Relaxed structures from a DFT study of these cases:
- a 2-atom Fe cluster on bare AlN(10-10)
- a single Fe adatom on bare AlN(10-10)
- a 3-atom Fe cluster on bare AlN(10-10)
- a 4-atom Fe cluster on bare AlN(10-10)
- a 5-atom Fe cluster on bare AlN(10-10)
- a 6-atom Fe cluster on bare AlN(10-10)

They can include metastable forms and reference structures, such as a clean host or a free molecule. Learned potentials proposed many of the starting structures, and made any amorphous part.

A slab (Al48Fe6N48, net moment 20 μB), relaxed in r2SCAN+rVV10 with the first 48 atoms held:
102
Lattice="10.556 0 0 -4.6852 8.7729 0 0 0 27.4" pbc="T T F"
N 8.3 0.931 2
N 0.482 2.393 2
N 3.22 3.856 2
N 5.958 5.318 2
N -1.861 6.78 2
N 0.877 8.242 2
Al 1.306 0.851 2.201
Al 4.044 2.313 2.201
Al 6.782 3.775 2.201
Al -1.037 5.237 2.201
Al 1.701 6.699 2.201
Al 4.439 8.161 2.201
Al 6.656 0.716 2.763
N 3.024 0.928 2.84
Al -1.162 2.178 2.763
N 5.762 2.39 2.84
Al 1.576 3.64 2.763
N -2.057 3.853 2.84
Al 4.313 5.102 2.763
N 0.681 5.315 2.84
Al -3.505 6.564 2.763
N 3.419 6.777 2.84
Al -0.767 8.026 2.763
N -4.399 8.239 2.84
N 6.92 0.221 4.64
N -0.898 1.683 4.64
N 1.84 3.146 4.64
N 4.577 4.608 4.64
N -3.241 6.07 4.64
N -0.503 7.532 4.64
Al -0.01 0.019 4.68
Al 2.728 1.482 4.68
Al 5.466 2.944 4.68
Al -2.352 4.406 4.68
Al 0.386 5.868 4.68
Al 3.124 7.33 4.68
Al 5.277 0.003 5.512
N 1.644 0.218 5.535
Al 8.015 1.465 5.512
N 4.381 1.681 5.535
Al 0.197 2.927 5.512
N 7.119 3.143 5.535
Al 2.935 4.389 5.512
N -0.699 4.605 5.535
Al 5.672 5.852 5.512
N 2.039 6.067 5.535
Al -2.146 7.314 5.512
N 4.776 7.529 5.535
Al 1.356 0.735 7.329
N 8.283 0.953 7.344
Al 4.111 2.207 7.33
N 0.465 2.41 7.319
N 3.215 3.879 7.319
Al -0.981 5.129 7.337
N 5.95 5.344 7.343
Al 1.76 6.592 7.337
N -1.874 6.797 7.305
N 0.871 8.263 7.305
Al 6.848 3.664 7.35
Al 4.494 8.044 7.35
Al 6.619 0.73 8.219
N 3.009 0.957 8.176
Al -1.172 2.213 8.207
N 5.747 2.416 8.224
Al 1.558 3.67 8.172
N -2.058 3.884 8.239
Al 4.291 5.13 8.205
N 0.672 5.331 8.209
Al -3.496 6.603 8.219
N 3.394 6.795 8.239
Al -0.785 8.06 8.17
N -4.413 8.265 8.223
N -0.492 7.511 9.907
N 6.904 0.182 10.049
Al 2.746 1.45 9.974
N 1.85 3.124 9.963
Al 0.394 5.85 10.012
N -3.198 6.061 10.048
N -0.881 1.669 10.054
Al 5.513 2.925 10.064
Al 8.214 4.368 10.092
N 4.58 4.585 10.055
Al 3.15 7.303 10.092
Al 5.85 8.744 10.063
Al 7.945 1.55 10.687
Al 5.642 5.957 10.686
N 1.653 0.199 10.809
N 4.391 1.662 10.813
Al 0.226 2.951 10.844
Al 2.895 4.386 10.825
N 7.137 3.115 10.876
N -0.658 4.564 10.92
N 2.049 6.012 10.921
Al -2.069 7.337 10.945
N 4.79 7.499 10.876
Al 0.529 8.725 10.944
Fe -0.86 5.616 12.595
Fe 1.284 6.765 12.597
Fe 1.926 0.545 12.664
Fe 3.95 1.618 12.669
Fe -0.739 7.968 13.199
Fe 0.191 6.223 14.622

A slab (Al48Fe6N48, net moment 18 μB), relaxed in r2SCAN+rVV10 with the first 48 atoms held:
102
Lattice="10.556 0 0 -4.6852 8.7729 0 0 0 27.4" pbc="T T F"
N 8.3 0.931 2
N 0.482 2.393 2
N 3.22 3.856 2
N 5.958 5.318 2
N -1.861 6.78 2
N 0.877 8.242 2
Al 1.306 0.851 2.201
Al 4.044 2.313 2.201
Al 6.782 3.775 2.201
Al -1.037 5.237 2.201
Al 1.701 6.699 2.201
Al 4.439 8.161 2.201
Al 6.656 0.716 2.763
N 3.024 0.928 2.84
Al -1.162 2.178 2.763
N 5.762 2.39 2.84
Al 1.576 3.64 2.763
N -2.057 3.853 2.84
Al 4.313 5.102 2.763
N 0.681 5.315 2.84
Al -3.505 6.564 2.763
N 3.419 6.777 2.84
Al -0.767 8.026 2.763
N -4.399 8.239 2.84
N 6.92 0.221 4.64
N -0.898 1.683 4.64
N 1.84 3.146 4.64
N 4.577 4.608 4.64
N -3.241 6.07 4.64
N -0.503 7.532 4.64
Al -0.01 0.019 4.68
Al 2.728 1.482 4.68
Al 5.466 2.944 4.68
Al -2.352 4.406 4.68
Al 0.386 5.868 4.68
Al 3.124 7.33 4.68
Al 5.277 0.003 5.512
N 1.644 0.218 5.535
Al 8.015 1.465 5.512
N 4.381 1.681 5.535
Al 0.197 2.927 5.512
N 7.119 3.143 5.535
Al 2.935 4.389 5.512
N -0.699 4.605 5.535
Al 5.672 5.852 5.512
N 2.039 6.067 5.535
Al -2.146 7.314 5.512
N 4.776 7.529 5.535
N 8.297 0.952 7.302
Al 4.092 2.2 7.327
N 0.468 2.415 7.344
Al 6.849 3.672 7.327
N 3.204 3.874 7.318
N 5.951 5.341 7.318
Al 1.759 6.59 7.339
N -1.871 6.804 7.344
Al 4.498 8.052 7.34
N 0.861 8.256 7.302
Al 1.36 0.731 7.352
Al -0.968 5.126 7.352
Al 6.638 0.749 8.154
N 3.012 0.953 8.223
Al 9.36 2.192 8.215
N 5.746 2.419 8.173
Al 1.57 3.676 8.209
N -2.071 3.876 8.223
Al 4.298 5.133 8.18
N 0.682 5.346 8.245
Al 7.024 6.588 8.211
N 3.411 6.792 8.216
Al -0.76 8.062 8.215
N 6.13 8.256 8.245
N 6.933 0.196 9.885
N 9.644 1.644 10.048
Al 5.478 2.92 9.964
N 4.585 4.595 9.967
Al 3.139 7.304 10.025
N -0.462 7.522 10.049
Al 2.713 1.432 10.061
N 1.862 3.132 10.054
Al -2.303 4.391 10.061
Al 0.397 5.828 10.102
N 7.314 6.044 10.053
Al -4.668 8.76 10.102
Al 0.131 3.014 10.679
Al -2.182 7.416 10.678
N 4.397 1.648 10.802
N 7.137 3.11 10.799
Al 5.363 0.029 10.912
N 1.66 0.187 10.877
Al 7.947 1.408 10.913
Al 2.975 4.397 10.881
N -0.682 4.574 10.877
Al 5.646 5.82 10.894
N 2.075 6.02 10.945
N 4.796 7.474 10.945
Fe 1.916 7.17 12.525
Fe 3.93 8.251 12.525
Fe 4.617 2.163 12.609
Fe 6.591 3.214 12.607
Fe 6.657 0.725 13.238
Fe 2.93 7.678 14.559

A slab (Al48Fe6N48, net moment 18 μB), relaxed in PBEsol with the first 48 atoms held:
102
Lattice="10.556 0 0 -4.6852 8.7729 0 0 0 27.4" pbc="T T F"
N 8.3 0.931 2
N 0.482 2.393 2
N 3.22 3.856 2
N 5.958 5.318 2
N -1.861 6.78 2
N 0.877 8.242 2
Al 1.306 0.851 2.201
Al 4.044 2.313 2.201
Al 6.782 3.775 2.201
Al -1.037 5.237 2.201
Al 1.701 6.699 2.201
Al 4.439 8.161 2.201
Al 6.656 0.716 2.763
N 3.024 0.928 2.84
Al -1.162 2.178 2.763
N 5.762 2.39 2.84
Al 1.576 3.64 2.763
N -2.057 3.853 2.84
Al 4.313 5.102 2.763
N 0.681 5.315 2.84
Al -3.505 6.564 2.763
N 3.419 6.777 2.84
Al -0.767 8.026 2.763
N -4.399 8.239 2.84
N 6.92 0.221 4.64
N -0.898 1.683 4.64
N 1.84 3.146 4.64
N 4.577 4.608 4.64
N -3.241 6.07 4.64
N -0.503 7.532 4.64
Al -0.01 0.019 4.68
Al 2.728 1.482 4.68
Al 5.466 2.944 4.68
Al -2.352 4.406 4.68
Al 0.386 5.868 4.68
Al 3.124 7.33 4.68
Al 5.277 0.003 5.512
N 1.644 0.218 5.535
Al 8.015 1.465 5.512
N 4.381 1.681 5.535
Al 0.197 2.927 5.512
N 7.119 3.143 5.535
Al 2.935 4.389 5.512
N -0.699 4.605 5.535
Al 5.672 5.852 5.512
N 2.039 6.067 5.535
Al -2.146 7.314 5.512
N 4.776 7.529 5.535
Al 1.365 0.744 7.345
N 8.292 0.953 7.316
N 0.474 2.415 7.31
Al 6.832 3.658 7.337
N 3.207 3.878 7.336
Al -0.972 5.129 7.336
N 5.936 5.334 7.325
N -1.87 6.804 7.325
Al 4.495 8.052 7.344
N 0.875 8.271 7.344
Al 4.098 2.194 7.357
Al 1.769 6.587 7.356
Al 6.668 0.756 8.231
Al -1.176 2.215 8.194
N 5.747 2.417 8.236
Al 1.547 3.661 8.212
N 8.482 3.881 8.192
Al 4.299 5.13 8.225
N 0.663 5.343 8.233
Al 7.027 6.589 8.182
Al -0.782 8.055 8.202
N -4.41 8.258 8.229
N 2.998 0.942 8.256
N 3.418 6.808 8.253
Al 10.542 0.009 10.039
N -0.879 1.688 9.957
N 1.842 3.115 10.015
Al -2.327 4.361 10.004
N 7.326 6.038 9.984
N 6.968 0.216 10.059
Al 2.754 1.464 10.118
Al 5.449 2.885 10.081
N 4.586 4.581 10.068
Al 0.431 5.832 10.083
Al 3.126 7.284 10.107
N -0.495 7.505 10.055
Al 5.25 0.107 10.693
Al 2.857 4.465 10.738
Al -2.195 7.347 10.748
N 7.121 3.118 10.842
N -0.699 4.587 10.847
N 4.392 1.645 10.909
Al 0.195 2.905 10.95
Al 5.709 5.83 10.879
N 2.049 6.044 10.906
N 4.827 7.453 10.932
N 1.643 0.173 10.958
Al 8.096 1.478 10.997
Fe 0.708 0.834 12.548
Fe 4.593 8.542 12.453
Fe 7.417 3.524 12.646
Fe -1.073 4.37 12.71
Fe 9.155 2.015 13.41
Fe 0.586 2.943 13.448

A slab (Al48Fe6N48, net moment 18 μB), relaxed in rev-vdW-DF2 with the first 48 atoms held:
102
Lattice="10.556 0 0 -4.6852 8.7729 0 0 0 27.4" pbc="T T F"
N 8.3 0.931 2
N 0.482 2.393 2
N 3.22 3.856 2
N 5.958 5.318 2
N -1.861 6.78 2
N 0.877 8.242 2
Al 1.306 0.851 2.201
Al 4.044 2.313 2.201
Al 6.782 3.775 2.201
Al -1.037 5.237 2.201
Al 1.701 6.699 2.201
Al 4.439 8.161 2.201
Al 6.656 0.716 2.763
N 3.024 0.928 2.84
Al -1.162 2.178 2.763
N 5.762 2.39 2.84
Al 1.576 3.64 2.763
N -2.057 3.853 2.84
Al 4.313 5.102 2.763
N 0.681 5.315 2.84
Al -3.505 6.564 2.763
N 3.419 6.777 2.84
Al -0.767 8.026 2.763
N -4.399 8.239 2.84
N 6.92 0.221 4.64
N -0.898 1.683 4.64
N 1.84 3.146 4.64
N 4.577 4.608 4.64
N -3.241 6.07 4.64
N -0.503 7.532 4.64
Al -0.01 0.019 4.68
Al 2.728 1.482 4.68
Al 5.466 2.944 4.68
Al -2.352 4.406 4.68
Al 0.386 5.868 4.68
Al 3.124 7.33 4.68
Al 5.277 0.003 5.512
N 1.644 0.218 5.535
Al 8.015 1.465 5.512
N 4.381 1.681 5.535
Al 0.197 2.927 5.512
N 7.119 3.143 5.535
Al 2.935 4.389 5.512
N -0.699 4.605 5.535
Al 5.672 5.852 5.512
N 2.039 6.067 5.535
Al -2.146 7.314 5.512
N 4.776 7.529 5.535
N 8.291 0.953 7.324
N 0.473 2.415 7.318
Al 6.833 3.657 7.343
N 3.207 3.878 7.342
Al -0.971 5.127 7.342
N 5.938 5.334 7.331
N -1.87 6.803 7.33
Al 4.495 8.051 7.35
N 0.874 8.27 7.349
Al 1.366 0.743 7.35
Al 4.099 2.194 7.363
Al 1.769 6.586 7.362
Al 6.666 0.754 8.242
Al -1.175 2.211 8.211
N 5.748 2.417 8.25
Al 1.549 3.66 8.226
N 8.482 3.88 8.205
Al 4.301 5.129 8.236
N 0.663 5.343 8.246
Al 7.03 6.588 8.197
Al -0.783 8.054 8.216
N -4.41 8.258 8.238
N 2.999 0.943 8.267
N 3.417 6.807 8.264
Al 10.545 0.005 10.05
N -0.878 1.684 9.984
N 1.842 3.116 10.036
Al -2.33 4.363 10.017
N 7.325 6.041 10.005
N 6.965 0.215 10.076
Al 2.754 1.461 10.133
Al 5.454 2.888 10.101
N 4.588 4.584 10.086
Al 0.427 5.834 10.101
Al 3.126 7.284 10.123
N -0.497 7.506 10.072
Al 5.251 0.101 10.732
Al 2.863 4.462 10.771
Al -2.191 7.34 10.799
N 4.394 1.645 10.926
N 7.127 3.119 10.867
N -0.703 4.585 10.865
Al 5.705 5.837 10.91
N 2.049 6.042 10.923
N 1.639 0.173 10.975
Al 8.089 1.479 11.015
Al 0.195 2.912 10.973
N 4.823 7.465 10.953
Fe 4.577 8.54 12.519
Fe 0.73 0.826 12.612
Fe 7.385 3.555 12.699
Fe -1.081 4.404 12.755
Fe 9.146 2.03 13.486
Fe 0.6 2.958 13.506

A slab (Al48Fe6N48, net moment 18 μB), relaxed in PBEsol with the first 48 atoms held:
102
Lattice="10.556 0 0 -4.6852 8.7729 0 0 0 27.4" pbc="T T F"
N 8.3 0.931 2
N 0.482 2.393 2
N 3.22 3.856 2
N 5.958 5.318 2
N -1.861 6.78 2
N 0.877 8.242 2
Al 1.306 0.851 2.201
Al 4.044 2.313 2.201
Al 6.782 3.775 2.201
Al -1.037 5.237 2.201
Al 1.701 6.699 2.201
Al 4.439 8.161 2.201
Al 6.656 0.716 2.763
N 3.024 0.928 2.84
Al -1.162 2.178 2.763
N 5.762 2.39 2.84
Al 1.576 3.64 2.763
N -2.057 3.853 2.84
Al 4.313 5.102 2.763
N 0.681 5.315 2.84
Al -3.505 6.564 2.763
N 3.419 6.777 2.84
Al -0.767 8.026 2.763
N -4.399 8.239 2.84
N 6.92 0.221 4.64
N -0.898 1.683 4.64
N 1.84 3.146 4.64
N 4.577 4.608 4.64
N -3.241 6.07 4.64
N -0.503 7.532 4.64
Al -0.01 0.019 4.68
Al 2.728 1.482 4.68
Al 5.466 2.944 4.68
Al -2.352 4.406 4.68
Al 0.386 5.868 4.68
Al 3.124 7.33 4.68
Al 5.277 0.003 5.512
N 1.644 0.218 5.535
Al 8.015 1.465 5.512
N 4.381 1.681 5.535
Al 0.197 2.927 5.512
N 7.119 3.143 5.535
Al 2.935 4.389 5.512
N -0.699 4.605 5.535
Al 5.672 5.852 5.512
N 2.039 6.067 5.535
Al -2.146 7.314 5.512
N 4.776 7.529 5.535
Al 1.354 0.736 7.333
Al 4.113 2.209 7.333
N 0.464 2.412 7.322
N 3.214 3.881 7.322
Al -0.978 5.128 7.345
Al 1.759 6.59 7.345
N -1.877 6.795 7.308
N 0.873 8.264 7.308
N 8.283 0.954 7.351
Al 6.851 3.663 7.358
N 5.948 5.345 7.35
Al 4.492 8.041 7.358
Al 6.621 0.727 8.233
N 3.008 0.958 8.181
Al -1.17 2.212 8.221
N 5.748 2.415 8.234
Al 1.559 3.671 8.182
Al 4.289 5.128 8.221
N 0.672 5.332 8.229
Al -3.495 6.599 8.233
Al -0.785 8.059 8.168
N -4.413 8.264 8.234
N -2.057 3.886 8.258
N 3.391 6.796 8.258
N -0.49 7.507 9.905
Al 2.744 1.453 9.979
N 1.848 3.13 9.971
Al 0.399 5.842 10.045
N 6.899 0.178 10.072
N -0.876 1.668 10.068
Al 5.522 2.928 10.076
Al 8.217 4.364 10.119
N 4.578 4.581 10.068
N -3.193 6.063 10.072
Al 3.151 7.297 10.119
Al 5.842 8.737 10.075
Al 7.947 1.552 10.699
Al 5.639 5.956 10.699
N 1.651 0.192 10.815
N 4.399 1.659 10.817
Al 0.242 2.929 10.888
N 7.136 3.117 10.909
Al 2.907 4.356 10.882
N 4.788 7.501 10.909
N -0.661 4.548 10.968
N 2.063 6.005 10.968
Al -2.056 7.34 10.954
Al 0.519 8.715 10.954
Fe -0.796 5.676 12.529
Fe 1.2 6.743 12.53
Fe 1.956 0.624 12.602
Fe 3.87 1.641 12.604
Fe -0.746 7.982 13.165
Fe 0.184 6.244 14.511

A slab (Al48Fe6N48, net moment 18 μB), relaxed in rev-vdW-DF2 with the first 48 atoms held:
102
Lattice="10.556 0 0 -4.6852 8.7729 0 0 0 27.4" pbc="T T F"
N 8.3 0.931 2
N 0.482 2.393 2
N 3.22 3.856 2
N 5.958 5.318 2
N -1.861 6.78 2
N 0.877 8.242 2
Al 1.306 0.851 2.201
Al 4.044 2.313 2.201
Al 6.782 3.775 2.201
Al -1.037 5.237 2.201
Al 1.701 6.699 2.201
Al 4.439 8.161 2.201
Al 6.656 0.716 2.763
N 3.024 0.928 2.84
Al -1.162 2.178 2.763
N 5.762 2.39 2.84
Al 1.576 3.64 2.763
N -2.057 3.853 2.84
Al 4.313 5.102 2.763
N 0.681 5.315 2.84
Al -3.505 6.564 2.763
N 3.419 6.777 2.84
Al -0.767 8.026 2.763
N -4.399 8.239 2.84
N 6.92 0.221 4.64
N -0.898 1.683 4.64
N 1.84 3.146 4.64
N 4.577 4.608 4.64
N -3.241 6.07 4.64
N -0.503 7.532 4.64
Al -0.01 0.019 4.68
Al 2.728 1.482 4.68
Al 5.466 2.944 4.68
Al -2.352 4.406 4.68
Al 0.386 5.868 4.68
Al 3.124 7.33 4.68
Al 5.277 0.003 5.512
N 1.644 0.218 5.535
Al 8.015 1.465 5.512
N 4.381 1.681 5.535
Al 0.197 2.927 5.512
N 7.119 3.143 5.535
Al 2.935 4.389 5.512
N -0.699 4.605 5.535
Al 5.672 5.852 5.512
N 2.039 6.067 5.535
Al -2.146 7.314 5.512
N 4.776 7.529 5.535
Al 1.354 0.735 7.338
Al 4.113 2.208 7.338
N 0.465 2.412 7.327
N 3.214 3.88 7.327
N -1.877 6.795 7.315
N 0.873 8.264 7.315
N 8.284 0.955 7.356
Al 6.851 3.663 7.364
Al -0.979 5.126 7.352
N 5.947 5.344 7.356
Al 1.761 6.589 7.352
Al 4.493 8.041 7.365
Al 6.624 0.727 8.243
N 3.01 0.954 8.19
Al -1.168 2.213 8.234
N 5.749 2.415 8.247
Al 1.559 3.671 8.198
Al 4.287 5.126 8.235
N 0.671 5.333 8.24
Al -3.497 6.597 8.243
Al -0.782 8.055 8.184
N -4.413 8.264 8.248
N -2.057 3.887 8.272
N 3.391 6.796 8.273
N -0.489 7.506 9.933
Al 2.741 1.458 9.985
N 1.846 3.134 9.986
N 6.901 0.179 10.09
N -0.876 1.671 10.085
Al 5.518 2.931 10.092
Al 8.221 4.364 10.141
N 4.575 4.583 10.085
Al 0.404 5.835 10.065
N -3.195 6.062 10.09
Al 3.149 7.293 10.141
Al 5.843 8.741 10.092
Al 7.952 1.548 10.735
Al 5.639 5.95 10.735
N 1.656 0.198 10.837
N 4.391 1.659 10.836
Al 0.251 2.919 10.937
N 7.135 3.115 10.927
Al 2.912 4.339 10.939
N 4.791 7.501 10.928
N -0.658 4.553 11.001
N 2.059 6.004 11.001
Al -2.065 7.345 10.971
Al 0.521 8.727 10.971
Fe 1.886 0.733 12.631
Fe 3.819 1.766 12.631
Fe -0.815 5.692 12.58
Fe 1.2 6.768 12.58
Fe -0.767 8.028 13.212
Fe 0.158 6.296 14.589
